Crystal	System	Theory	Maximum atomic displacement in the slab as the GeH clears the surface [angstrom]
Si0.5Ge0.5(100)-2×1 passivated with one hydrogen atom per dimer atom	recoil ejection of GeH from the surface, kick along the outward normal to the group GeH as a whole, which has 1 Ge-Ge and 2 Ge-Si bonds to the surface and whose Ge lies 1.46 Å below the highest atom, 1.22 nm² cell at 0 K, one trajectory after a recoil of 9.53 eV	r²SCAN molecular dynamics	0.96